Computed values

Crystal & Symmetry & System & Functional & Remark & Change in charged-state formation energy at EF = VBM, q = +2, hydrostatic ΔV/V = -1.5% [meV] & Change in charged-state formation energy at EF = VBM, q = +2, hydrostatic ΔV/V = +1.5% [meV] & Formation energy at -2% (001) biaxial strain relative to the unstrained crystal, charge state +2, Fermi level at the valence band maximum [meV] & Formation energy at +2% (001) biaxial strain relative to the unstrained crystal, charge state +2, Fermi level at the valence band maximum [meV] & Change in defect formation energy at -1% strain under uniaxial stress along [100] for charge state +2, most favorable orientation, Fermi level at the VBM [meV] & Change in defect formation energy at +1% strain under uniaxial stress along [100] for charge state +2, most favorable orientation, Fermi level at the VBM [meV] \\
\hline
alpha-Al2O3 & R-3c & interstitial Ir, in its lowest form at each charge & hybrid DFT (HSE06) & the supercell may bias an open shell's anisotropy; not checked against measurements & 466 & -452 & 889 & -449 & 136 & -107 \\